Simulation summary

According to r2SCAN+rVV10, monoclinic Ba6IrS2Br3 (C2/m) has a main component V_zz of the EFG tensor at S of 0.99 ×10²¹ V/m², a η_Q(S) of 0.37, a modulus of the sulfur nuclear quadrupole coupling e²Qq/h of 1.66 MHz and a highest zero-field quadrupole resonance frequency of the S nuclei of 0.848 MHz.
At the DFT-r2SCAN level, monoclinic Ca2FeN2 (C2/m) shows a volume per atom of 15.6 Å^3/atom.
At the r2SCAN+rVV10 level, triclinic C9H14ClNO4S2 (P-1) shows an energy above the convex hull of 210 meV/atom, a cohesive energy of 4.42 eV atom⁻¹ and a theoretical density of 1.68 g/cm³.
According to DFT-r2SCAN, tetragonal Y2Zn2Al (P4/mbm) (remark: metallic, and in good metals electrons carry most of the heat) has a B/G of 1.78, a longitudinal wave velocity of 4.81 km s⁻¹, a transverse sound velocity of 2.73 km s⁻¹, an average sound velocity of 3.03 km s⁻¹, a Debye temp. of 324 K and an amorphous limit of the lattice thermal conductivity of 0.74 W/mK.
According to DFT-r2SCAN, orthorhombic MnPd5Cu6 (Immm) has an average Bader charge of Mn of 0.86 e, an average Bader charge of Pd of -0.35 e and an average Bader charge of Cu of 0.15 e.
At the DFT-r2SCAN level, Sc4CS (Imma) shows a bare intraband plasma frequency ħω_p of 2.44 eV, a smallest principal value of unscreened ħω_p of 2.12 eV, a ħω of the lowest plasmon of 14.06 eV, a total solar absorptance of an opaque surface of 54 %, a luminous transmittance of a 10 nm thick film of 43 % and a hyperbolic bandwidth of 0.00 eV.
At the r2SCAN+rVV10 level, orthorhombic Sr2ZnBi2 (Pbcm) shows an electron effective mass m* of 0.75 m_0.
At the r2SCAN+rVV10 level, NaTl2In3Br6 (C2/m) shows a mean Bader atomic volume of sodium of 9.8 Å³, a mean Bader atomic volume of thallium of 32.2 Å³, a mean Bader atomic volume of indium of 31.4 Å³ and a mean Bader atomic volume of bromine of 38.7 Å³.
According to DFT-r2SCAN, monoclinic Zr5Al (Cm) has a volume-normalised absorption cross-section of a small spherical particle in water over 400–700 nm of 13 μm²/μm³ and a volume-normalised absorption cross-section of a small spherical particle in water over 700–1350 nm of 4.3 μm²/μm³.
At the DFT-HSE06 level, Rb2NbI4Cl2 (C2/m) shows a computed E_g (direct) of 1.72 eV.
At the DFT-r2SCAN level, orthorhombic Sr3In9Al2 (Immm) shows an imaginary part of the interband dielectric function at 3 eV of 12 and an imaginary part of the interband dielectric function at 5 eV of 3.3.
According to r2SCAN+U, monoclinic Sr2NpHfO6 (C2/m) has an average Bader charge of Sr of 1.62 e, an average Bader charge of Np of 2.47 e, an average Bader charge of Hf of 2.68 e and an average Bader charge of O of -1.40 e.
According to DFT-r2SCAN, tetragonal Sr2MgIr4Ga3 (P-4m2) has a lightness (L*) of 79, an a* coordinate in CIELAB color space of -1, a CIE 1976 b* coordinate of 2 and a metric chroma C*_ab of 2.
According to DFT-r2SCAN, cubic Mg3Au4Sn (Im-3m) has a bare intraband plasma frequency ħω_p of 7.89 eV, a ħω of the lowest plasmon of 10.30 eV, a Q_LSP (−ε′/ε″) at 633 nm of 2.0, a total solar absorptance of an opaque surface of 15 %, a luminous transmittance of a 10 nm thick film of 22 % and an average interband ε₂ between 800 and 2500 nm of 53.
According to DFT-r2SCAN, tetragonal ScTi2Ru3 (P4/mmm) has a Sc 3d PDOS per atom integrated over occupied states of 1.8, a Sc 3d-band center vs. E_F (occupied states) of -2.00 eV, a Ti 3d PDOS per atom integrated over occupied states of 2.7, a Ti 3d-band center vs. E_F (occupied states) of -2.31 eV, a Ru 4d PDOS per atom integrated over occupied states of 7.4 and a Ru 4d-band center vs. E_F (occupied states) of -2.35 eV.
According to DFT-HSE06, rhombohedral Ba2CrTaS6 (R-3m) has a computed E_g (direct) of 1.35 eV and a computed energy gap including spin-orbit interaction of 1.32 eV.
According to DFT-r2SCAN, TiTaNbIr (F-43m) (remark: metallic, and in good metals electrons carry most of the heat) has a Wiedemann–Franz estimate of κ_e at T = 300 K of 40 W/mK, a B/G of 2.54, a longitudinal wave velocity of 5.07 km s⁻¹, a transverse sound velocity of 2.58 km s⁻¹, an average sound velocity of 2.89 km s⁻¹, a Debye temp. of 340 K and an amorphous limit of the lattice thermal conductivity of 0.89 W/mK.
At the DFT-r2SCAN level, tetragonal BiMnPa2O8 (I-4) shows a depth of the opposite-spin VBM below the overall VBM of 0.59 eV and a spin splitting between the conduction band edges of 1.56 eV.
According to DFT-r2SCAN, B19 MoIr (Pmma) has a Re(ε) at 633 nm of 15 and an imaginary relative permittivity (2nk) at 633 nm of 27.
At the DFT-r2SCAN level, hexagonal TaCr2 (P6_3/mmc) shows an incompressibility of 260 GPa.
According to r2SCAN+rVV10, Rb3Er3PaS8 (R-3m) has a density of states effective mass for electrons of 0.72 m_0, an effective DOS N_c (T = 300 K) of 1.5e+19 per cm³, a gap to the next-higher conduction band in the same spin channel of 0.16 eV, a hole DOS mass m_dh of 15 m_0, a N_V (300 K) of 1.5e+21 per cm³ and an energy offset ΔE to the next same-spin valence band of 2.23 eV.
At the DFT-r2SCAN level, hexagonal CeAgSn (P6_3mc) shows a maximum spin moment within an atomic sphere of 1.06 μB and an energy of the lowest competing magnetic order relative to the lowest altermagnetic order of -16 meV per magnetic atom.
According to DFT-r2SCAN, Ag5AsSe6 (C2/m) has a mean Bader atomic volume of silver of 18.3 Å³, a mean Bader atomic volume of arsenic of 16.9 Å³ and a mean Bader atomic volume of selenium of 23.8 Å³.
According to r2SCAN shifted to the HSE06 gap, monoclinic RaTi(AsO4)2 (C2/m) has a static index of refraction (electronic only) of 1.83, an electronic dielectric constant of 3.34, a refractive index at 589 nm of 1.86, a Δn(λ → ∞) of 0.041, an optical birefringence at 589 nm of 0.046 and an Abbe number (ν_d) of 31.
According to r2SCAN+rVV10, orthorhombic BaRhSb2 (Cmcm) has a formation enthalpy of -0.89 eV atom⁻¹.
According to DFT-r2SCAN, hexagonal Mg2IrIn (P6_3/mmc) has an elastic shear modulus of 29.8 GPa, an elastic modulus of 81.0 GPa, a Poisson ratio of 0.36, a theoretical density of 7.70 g/cm³, a K of 94.3 GPa and a universal anisotropy index A^U of 1.2.
At the DFT-r2SCAN level, La4Co3Ga16 (P4/mmm) shows an average Bader charge of La of 1.28 e, an average Bader charge of Co of -0.47 e and an average Bader charge of Ga of -0.23 e.
According to DFT-r2SCAN, orthorhombic ZrVNi (Amm2) has a volume per atom of 15.2 Å^3/atom.
According to DFT-r2SCAN, Dy2NiSn6 (Cmmm) has a lightness (L*) of 80, an a* coordinate in CIELAB color space of 2, a CIE 1976 b* coordinate of 3 and a metric chroma C*_ab of 4.
At the r2SCAN+rVV10 level, C18H34MgN4O14 (P-1) shows an electron effective mass m_e* (15° off the b-axis) of 3.7 m_0 and a conduction-band effective mass 16° off the bc-plane normal of 10 m_0.
According to DFT-r2SCAN, orthorhombic Sc3OsC4 (Immm) has a volume-normalised absorption cross-section of a small spherical particle in water over 400–700 nm of 12 μm²/μm³ and a volume-normalised absorption cross-section of a small spherical particle in water over 700–1350 nm of 4.5 μm²/μm³.
At the r2SCAN+U level, monoclinic K2PuI4Cl2 (C2/m) shows a volume per atom of 40.1 Å^3/atom.